Calculated properties

Calculations on monoclinic GeTa2O6 (C2/c) with HSE06 yield a magnetization M of 0.0 Bohr magnetons per atom.

Calculations on rhombohedral Ge3SiTe4 (R3m) with r²SCAN+rVV10 yield a magnetization M of 0.0 Bohr magnetons per atom.

Calculations on monoclinic MoPrO4 (C2/c) with r²SCAN+U (remark: 4f moments left out) yield a magnetization M of 0.0 Bohr magnetons per atom.

Calculations on Ti3WRh2 (P-3m1) with r2SCAN yield a magnetization M of 0.0 Bohr magnetons per atom.

Calculations on tetragonal Ga2Cu2Dy (I4/mmm) with r2SCAN (remark: 4f moments left out) yield a magnetization M of 0.0 Bohr magnetons per atom.

With r2SCAN, we obtain for cubic Rh7W (Fm-3m) a magnetization M of 0.0 Bohr magnetons per atom.

Calculations on cubic CoNb3 (Pm-3n) with r2SCAN (remark: the magnetic order is undecided) yield a magnetization M of 0.0 Bohr magnetons per atom.

Calculations on trigonal TiTeS (P3m1) with r²SCAN+rVV10 yield a magnetization M of 0.0 Bohr magnetons per atom.

With r²SCAN+rVV10, we obtain for monoclinic ZnBa2TeO6 (C2/m) a magnetization M of 0.0 Bohr magnetons per atom.

Calculations on Mn6GeSi (C2/m) with r2SCAN (remark: the magnetic order is undecided) yield a magnetization M of 0.0 Bohr magnetons per atom.

With r2SCAN, we obtain for tetragonal BiLa2 (I4/mmm) a magnetization M of 0.3 Bohr magnetons per atom.

With r2SCAN, we obtain for NdZnGe (P63/mmc) (remark: 4f moments left out) a magnetization M of 0.0 Bohr magnetons per atom.

With r²SCANh, we obtain for orthorhombic CuAsTe (Pnma) a magnetization M of 0.0 Bohr magnetons per atom.

With r2SCAN, we obtain for CuTi4V7O28 (P1) (remark: the magnetic order is undecided) a magnetization M of 0.1 Bohr magnetons per atom.

Calculations on orthorhombic Ga5As3Se3 (Pmm2) with r2SCAN yield a magnetization M of 0.0 Bohr magnetons per atom.

With optB86b-vdW, we obtain for HfNI (R-3m) a magnetization M of 0.0 Bohr magnetons per atom.